Calculated properties

transition-state theory on r2SCAN+rVV10 (no better than guessing on published processes) run on bare (0001)-oriented Ru relative to (0001)-oriented β-Si3N4 with surface group densities of 6.0 nm⁻² for OH and 6.0 nm⁻² for NH, initial uptake of bis(2,4-dimethylpentadienyl)ruthenium with no inhibitor, precursor partial pressure 10 Pa (remark: this method missed its lab check on sticking probabilities; first steps on ideal surfaces, not a film's selectivity; the slab has a lower form; this approach missed its lab check on selectivity; uptake on Ru(0001) may be too high; uptake on hydroxylated Si3N4 may be too low) finished: log10 of the uptake rate on Ru(0001) over that on hydroxylated Si3N4 (150 °C) = 9.6, log10 of the uptake rate on Ru(0001) over that on hydroxylated Si3N4 (250 °C) = 7.6, log10 of the uptake rate on Ru(0001) over that on hydroxylated Si3N4 (350 °C) = 7.0